Calculated properties

According to ωB97M-V/SMD//B3LYP-D4, the aqueous reaction H3PO4 + Si(OH)3(OSi(OH)2(NHSiH3)) → SiH3(NH2) + Si(OH)2(OSi(OH)3)(OP(O)(OH)2) (undissociated molecules at 1 mol/L in pure water, no explicit solvent) (remark: checked against only a few measurements) has a free-energy change ΔG from reactants to products at 25 °C of -38.6 kJ/mol and an electronic reaction energy of -49.4 kJ/mol.
At the DLPNO-CCSD(T)/CBS//B3LYP-D4 plus ωB97M-V/SMD solvation level, HF + Si(OH)₃(OP(O)(OH)₂) → H₃PO₄ + SiF(OH)₃ (in water) (undissociated species, c = 1 mol/L, pure H2O as implicit solvent only) (remark: checked against only a few measurements; the continuum hydrates HF too weakly) shows a free-energy change ΔG from reactants to products at 25 °C of -40.9 kJ/mol.